DFT results

Within PBE0-D3(BJ)/SMD//B3LYP-D4, the oxidation of the Si–Si bond in the silicon cluster model SiH(SiH3)(OH)-SiH3 by HO2⁻ in aqueous solution (multistep oxidation in 1 M etchant with 3 extra explicit solvent waters) (remark: this method missed its lab check) is found to have a maximum Gibbs energy rise from the reactants or any minimum to a later transition state at 25 °C of 38.4 kJ mol⁻¹ and a log10 of the Eyring rate constant per bond (s⁻¹) at 25 °C and 1 M etchant of 6.1.
A self-supporting film (orientation (100), thickness 0.77 nm) of iridium (space group Fm-3m, No. 225) (thickness: 4 atomic layers, top-side adsorbate: ordered O at 6.7 atoms/nm², temperature: 300 K, transport direction: [011]) was studied in RPBE on rescaled r²SCAN geometries (remark: not checked against measurements), where its conductance per unit width in the ballistic limit equals 12.9 G₀/nm, its Sharvin conductance per unit area equals 1.28 ×10¹⁵ S/m², its specific ballistic conductance (G/A) divided by its bulk value equals 0.643, its relative conductivity σ/σ_bulk (constant-τ approximation, same τ for both) equals 0.381 and its fraction of the adsorbate-free film's ballistic conductance along the same lattice direction equals 0.586.